Calculations on interstitial H next to interstitial H in 2H-WSe2 [P63/mmc] (2H polytype, at the measured lattice, charge 0) with r²SCAN (remark: such values missed their lab check, which had only other elements) yield an initial-state Se 3d core-level shift (CLS) in binding energy vs. pristine bulk, mean over 6 atoms 2.5 Å from the defect centre of 0.01 eV, an initial-state W 4f core-level shift (CLS) in binding energy vs. pristine bulk, mean over 6 atoms 3.8 Å from the defect centre of 0.02 eV, an initial-state Se 3d core-level shift (CLS) in binding energy vs. pristine bulk, mean over 2 atoms 4.1 Å from the defect centre of 0.00 eV and an initial-state W 4f core-level shift (CLS) in binding energy vs. pristine bulk, mean over 6 atoms 5.0 Å from the defect centre of -0.03 eV.